Atomic sulfur adsorbed on the (110) surface of Mo (Im3̄m, cubic) (S adsorbed at the step and coordinated to 2 Mo at its edge and 1 Mo at its base, on unreconstructed stepped (5 4 1̄) with 11.5 Å terraces and steps parallel to [11̄1], one S every 8.1 Å along the step) was studied in PBEsol (remark: not checked against measurements; on a coarse k-mesh; may be a saddle), where its relative energy ΔE with respect to the preferred site at the step equals 0.17 eV.
Within PBEsol, atomic iodine adsorbed on the (0001) surface of Ru (P6₃/mmc, hexagonal) (I coordinated to 1 edge Ru and 2 terrace Ru in an fcc site at the A step (close-packed, square microfacet) of the unreconstructed stepped (011̄9) surface, 10.5 Å mean terrace width, A/B steps alternating, 1 I every 8.1 Å along the step) (remark: not checked against measurements; on a coarse k-mesh; may be a saddle) is found to have a relative energy ΔE with respect to the preferred site at the step of 0.26 eV.